1. amorphous Ga50Sn29Zn21 oxide: r²SCAN+rVV10 (remark: a learned potential made the glass) density 5.849 g/cm³, Young's modulus 120 GPa, mean coordination of the cations 5.01, mean bond length 1.976 Å, formation energy -1.85 eV/atom
2. amorphous In78Al13Mg9 oxide: r²SCAN+rVV10 (remark: a learned potential made the glass) density 6.182 g/cm³, Young's modulus 110 GPa, mean coordination of the cations 5.39, mean bond length 2.109 Å, formation energy -2.05 eV/atom
3. non-crystalline GeSbSe (atomic ratio Ge:Sb:Se = 49:20:31): r²SCAN+rVV10 (remark: a learned potential made the glass) density 5.203 g/cm³, Young's modulus 38.9 GPa, mean coordination 3.24, mean bond length 2.557 Å, formation energy -0.00959 eV/atom
4. amorphous Ge44As8Se24Te24: r²SCAN+rVV10 (remark: a learned potential made the glass) density 5.068 g/cm³, Young's modulus 29.1 GPa, mean coordination 2.96, mean bond length 2.559 Å, formation energy -0.0237 eV/atom
5. non-crystalline Ti₁₉.₇La₇.₉Nb₃.₈Al₃.₁O₆₅.₅: r²SCAN+rVV10 (remark: a learned potential made the glass) density 4.643 g/cm³, Young's modulus 104 GPa, mean coordination of the cations 6.01, mean bond length 2.106 Å, formation energy -3.38 eV/atom
6. non-crystalline Si₂₂.₂Ca₉.₃Ba₇.₄O₆₁.₁: r²SCAN+rVV10 (remark: a learned potential made the glass) density 3.349 g/cm³, Young's modulus 63.6 GPa, mean coordination of the cations 5.23, mean bond length 2.172 Å, formation energy -3.18 eV/atom
7. non-crystalline Si₃₀.₄Al₇.₁Y₂O₃₂.₇N₂₇.₈: r²SCAN+rVV10 (remark: a learned potential made the glass) density 2.935 g/cm³, Young's modulus 159 GPa, mean coordination of the cations 4.16, mean bond length 1.766 Å, formation energy -2.10 eV/atom
8. non-crystalline Si₂₄.₈B₈.₅Sr₂.₁O₆₄.₅: r²SCAN+rVV10 (remark: a learned potential made the glass) density 2.220 g/cm³, Young's modulus 48.8 GPa, mean coordination of the cations 3.91, mean bond length 1.679 Å, formation energy -2.88 eV/atom
9. amorphous Zn50Ga32Sn18 oxide: r²SCAN+rVV10 (remark: a learned potential made the glass) density 5.744 g/cm³, Young's modulus 110 GPa, mean coordination of the cations 4.65, mean bond length 1.977 Å, formation energy -1.76 eV/atom
10. non-crystalline Si₂₄.₃B₁₂.₅O₅₅N₈.₂: r²SCAN+rVV10 (remark: a learned potential made the glass) density 2.148 g/cm³, Young's modulus 65.0 GPa, mean coordination of the cations 3.65, mean bond length 1.570 Å, formation energy -2.55 eV/atom
11. non-crystalline Al₁₆.₉B₁₆.₅Si₁₀O₃₀N₂₆.₆: r²SCAN+rVV10 (remark: a learned potential made the glass) density 2.633 g/cm³, Young's modulus 134 GPa, mean coordination of the cations 3.74, mean bond length 1.681 Å, formation energy -1.97 eV/atom
12. amorphous Al43Ba39Si18 oxynitride with 34% N: r²SCAN+rVV10 (remark: a learned potential made the glass) density 4.216 g/cm³, Young's modulus 72.7 GPa, mean coordination of the cations 5.10, mean bond length 2.320 Å, formation energy -2.47 eV/atom
13. non-crystalline Si₂₂.₃Mg₁₁.₃Y₂.₃B₁.₉O₆₂.₂: r²SCAN+rVV10 (remark: a learned potential made the glass) density 2.777 g/cm³, Young's modulus 79.3 GPa, mean coordination of the cations 4.34, mean bond length 1.810 Å, formation energy -3.00 eV/atom
14. non-crystalline Al₃₀.₁Hf₁₀.₆O₄₅.₇N₁₃.₇: r²SCAN+rVV10 (remark: a learned potential made the glass) density 5.275 g/cm³, Young's modulus 177 GPa, mean coordination of the cations 4.84, mean bond length 1.924 Å, formation energy -2.87 eV/atom
15. non-crystalline GeSeS (atomic ratio Ge:Se:S = 44:33:23): r²SCAN+rVV10 (remark: a learned potential made the glass) density 4.118 g/cm³, Young's modulus 27.5 GPa, mean coordination 2.85, mean bond length 2.390 Å, formation energy -0.179 eV/atom
16. non-crystalline Si₈.₆Ta₈.₆Zr₇.₇Ti₇O₆₈.₁: r²SCAN+rVV10 (remark: a learned potential made the glass) density 4.943 g/cm³, Young's modulus 95.3 GPa, mean coordination of the cations 5.27, mean bond length 1.928 Å, formation energy -3.18 eV/atom